## AgGeSiP3 (#8), (010) surface, 3.8 Å thick film
GGA-PBEsol results
E_surf: 0.63 J m⁻²

## MgHg3Zn2S6 (Cm), Cl substituting for S (next to 2 Hg and 2 Zn), 1 in 18
r²SCAN results
computed maximum bandgap in the neighbourhood of the Fermi energy: 1.081 eV
computed E_gap (HOMO-LUMO): 0.000 eV